Computed values

As measured, unstrained Ag2ZnSiS4 (monoclinic, Pc) has a band gap of 3.28 eV (direct). With PBEsol+D3(BJ), we obtain for Ag2ZnSiS4 (Pc) (+3% uniaxial strain along [010]) a calculated smallest direct gap of 1.661 eV. With r2SCAN, we obtain for FeIn3Ir4 (#123) a volume of 16.0 Å³ per atom. Calculations on F2I2Rb2Sr (#139) with HSE06 yield a calculated smallest direct gap of 5.130 eV. When CoNi3 (Fm-3m) is measured, the ordered moment is 1.9 μB (for Co, neutron diffraction). With r2SCAN-L, we obtain for CoNi3 (#139) a density of states within about 0.2 eV of the Fermi level of 1.204 states/eV per atom, a mean Fermi velocity of 2.677 10⁵ m/s, a spin polarisation near the Fermi level of -75.52 % and a largest spin moment on one atom of 1.740 μB. Calculations on HgO2Zn (#166) (-2.4% (10-10) biaxial strain, out-of-plane dimension fixed) with HSE06 yield an electron effective mass of 0.39 electron masses. Calculations on Al2InRu12 (#87) with BLYP yield a calculated band gap of 0.00 eV. Calculations on Cd2Cu5S7 (#160) with PBEsol yield a density of states within about 0.4 eV of the Fermi level of 0.702 states/eV per atom. Calculations on TaNiP (Pnma) with BEEF-vdW yield a density of states within about 0.4 eV of the Fermi level of 0.340 states/eV per atom. With r2SCAN, we obtain for CdPSb (#5) a formation energy of -0.06 eV per atom. With LDA, we obtain for thortveitite-type In2Ge2O7 (C2/m) a hole mass (harmonic mean over directions) of 1.178 m_e. With MS-B86bl, we obtain for YOBr (R-3m) an electron effective mass of 1.21 electron masses. With HSE12, we obtain for Hf2ZnAl (Pmmm) a lowest optical phonon at the zone centre (negative if imaginary) of 87.73 cm⁻¹. Calculations on Sr2Ni4Mg3Zn3 (P2/m) with PBEsol yield a transverse speed of sound in a polycrystal of 2.582 km/s and an elastic Debye temperature of 327.5 K. With AM05, we obtain for AuIn4Y5 (#123) a density of states within about 0.2 eV of the Fermi level of 0.723 states/eV per atom. With AM05, we obtain for CoGaRuZr (#216) a density of states within about 0.2 eV of the Fermi level of 0.150 states/eV per atom. Calculations on SrCaNi4F12 (C2/m) with r2SCAN yield a magnetic moment of 0.44 μB per atom.